| compound | symmetry | case | lab value | theory | remark | result |
|---|---|---|---|---|---|---|
| ZnCdTe2 | #1 | Mn atom occupying a Zn lattice site (MnZn) (site 3 of 4), substitution level 1/8 | - | CAM-B3LYP | - | calculated largest energy gap near the Fermi level 4.163 eV; calculated energy gap between occupied and unoccupied states 4.163 eV; total magnetic moment per cell 5 μ_B; highest spin magnetic moment among all atomic sites 4.593 μ_B |
| MnNi3 | P63/mmc | - | MnNi3 (Pm-3m): ordered moment 3.18 μB (for Mn, ordered alloy, average Mn moment) | HSE06 | doubtful: the cells may be in different spin or electronic states, so their differences needn't come from the stated change | DOS near E_F (about ±0.4 eV) 0.367 states/eV per atom; DOS spin polarization near E_F -48.91 %; highest spin magnetic moment among all atomic sites 4.025 μ_B |
| ScYAs | #129 | - | - | HSE06 | - | calculated energy gap 0.0 eV |
| Bi2HgSn2 | #127 | - | - | PET-OMat-S (machine-learned potential) | - | enthalpy of formation 0.1 eV per atom |
| Sn3ZnIr4Sr2 | #115 | neutral Sn-site vacancy (VSn) (4-fold site), calculated in a cell of 30 atoms | - | r2SCAN+SOC | - | DOS near E_F (about ±0.4 eV) 0.509 states/eV per atom |
| Hg5CdS6 | #1 | - | - | N12-SX | - | calculated largest energy gap near the Fermi level 2.258 eV; calculated energy gap between occupied and unoccupied states 2.258 eV |
| Ga2Zn2Ca2Sr | #166 | neutral Zn-site vacancy (VZn), 28-atom supercell, referenced to the pure elements | - | PET-MAD-S 1.6 (machine-learned potential) | - | defect formation enthalpy ΔH_f 1.1 eV |
| Ni2PdCo2 | #139 | - | - | MACE-MPA-0 (machine-learned potential) | - | shear modulus (VRH average) 97.58 GPa; modulus of elasticity (Hill average) 251.6 GPa; elastic constant C11 341.8 GPa; elastic constant C12 95.59 GPa; elastic constant C13 161.8 GPa; elastic constant C33 270.1 GPa |
| HfTiN | C2/m | (001) surface, 14.5 Å film | - | HSE06 | - | work function Φ 3.8 eV |
| cubic V2HfO7 | #205 | In atom occupying a vanadium lattice site (In_{V}), substitution level 1/8 | - | DD-RSH-CAM | - | total magnetic moment per cell 2 μ_B; highest spin magnetic moment among all atomic sites 0.525 μ_B |
| AlNiTi2 | #139 | neutral Al-site vacancy (VAl), 32-atom supercell, referenced to the pure elements | - | PBEsol | doubtful: it relaxed to a cell whose proportions differ from the given one's by over 8% | defect formation enthalpy ΔH_f 3.4 eV |
| Hf2ZrTaFe8 | P3m1 | neutral Hf vacancy (next to 12 Fe, 3 Hf and 1 Ta), 36-atom cell, from the pure elements | - | r²SCAN | - | defect formation enthalpy ΔH_f 3.9 eV |
| Ni5PdFe6 | #65 | (0 1 0) face, thickness t = 15.9 Å | - | HSE12s | doubtful: it includes the strain energy of another functional's geometry | specific surface energy 1.1 J m-2 |
| Ga2Ni3Mo | #123 | - | - | r²SCAN | - | DOS near E_F (about ±0.4 eV) 0.661 states/eV per atom |
| VZr3HfN5 | #107 | (1 1 0) face, thickness t = 4.5 Å | - | PBEsol | not the ground state | work function Φ 2.8 eV |
| VCr3InTe8 | #160 | neutral Te-site vacancy (v_{Te}) (next to 2 Cr, 1 In and 1 V), calculated in a cell of 26 atoms | - | PBEsol | - | DOS near E_F (about ±0.4 eV) 0.401 states/eV per atom; DOS spin polarization near E_F 69.99 %; total magnetic moment per cell 19.98 μ_B; highest spin magnetic moment among all atomic sites 3.100 μ_B |